DFT results

compound, case, method, remark, "decrease in IR intensity per cell (single-line equivalent, matched by peak height) [km/mol]"
"hydroxylated α-cristobalite SiO₂(101) (single silanols, 4.9 OH/nm²)", "loss peak (mostly the antisymmetric C-H stretch of CH3 bonded to Si) in the infrared difference spectrum (after less before, reacting groups only, field normal to the surface, 20 cm-1 line width) of the step O-SiMe3* + SiH2Cl2 → O-SiH2Cl* + SiMe3Cl (earlier: SiMe3(NMe2) binds at O-H and loses NMe2 as HNMe2), simulation cell of 1.6 nm²", r2SCAN+rVV10, not checked against measurements; the product may have lower forms, 16